First-principles data

## hafnium volume diffusion in crystalline fcc iridium
RPBE results
remark: the same calculation in r2SCAN missed its lab check
vacancy-mediated migration barrier of substitutional Hf on Ir sites, as an Hf–vacancy pair: 2.49 eV